Computed values

Calculations on tetragonal WCoSi [P4₁22] (spin polarization neglected) with r2SCAN yield an atomic volume of 12.0 Å^3/atom.
Calculations on rhombohedral CNI [R3m] with rev-vdW-DF2 yield an atomic volume of 25.4 Å^3/atom.